First-principles data

When an O atom (in CO; bonded to C) of reacted Mo(CO)6 (split into C5MoO5 (on Cu) and CO (on Cu)) on pristine Cu(100) (surface coverage 0.99 nm⁻²) is calculated with RPBE ΔSCF on r2SCAN+rVV10 geometries (remark: its lab check passed, but had no case like this; other products may be lower), the BE(O 1s) relative to the Fermi edge with single-line experimental calibration is 530.77 eV.
We ran PBEsol ΔSCF on r2SCAN+rVV10 geometries on an O atom (in a molecule with no bond to the surface; bonded to H and P; donating an H bond to O; one of 2 alike) of intact adsorbed BuPO3H2 on (101)-oriented α-cristobalite SiO<sub>2</sub> with surface concentrations of 2.4 × 10¹⁴ OSi(CH3)3/cm² and 2.4 × 10¹⁴ OH/cm² (surface coverage 0.61 nm⁻²) (remark: its lab check passed, but had no case like this; one of several forms of this termination) and found that its O 1s core-level binding energy (CLBE, from the surface's pre-adsorption vacuum level, aligned to one measured peak) is 537.72 eV and its ΔE<sub>B</sub>(O 1s) relative to the substrate line is 0.49 eV.